Computed values

otherwise H-saturated Si(001)-2×1 with in-plane strain ε∥ = +1.5%, reaction Cl* + H* → HCl(g) (recombinative desorption) with one atom from each of two neighbouring top atoms that aren't dimerised (SiH-Cl and SiH-H), 2.44 nm² cell by rev-vdW-DF2//r²SCAN+rVV10 (remark: r2SCAN+rVV10 missed its lab check on barriers; a lower path may exist) => activation barrier 1.99 eV, reverse barrier (from the adsorbed products) 1.20 eV
α-cristobalite SiO2(101) with a single-silanol density of 4.9 × 10^14 cm⁻², etch step (*NH)2(*O)SiF + HF(g) + H2O(g) → (*NH)(*O)SiF2···*NH2 + H2O(g) (HF adding across the Si-N back bond, with H2O as the proton's relay; NH in place of two of the site's O neighbours), 1.63 nm² cell by ωB97M-V//r²SCAN+rVV10 with a CCSD(T) cluster correction (remark: r2SCAN+rVV10 missed its lab check on barriers) => activation barrier (from the adsorbed state) 1.03 eV, transition-state energy (relative to the separated reactants) -0.07 eV, reverse barrier (from the adsorbed products) 0.72 eV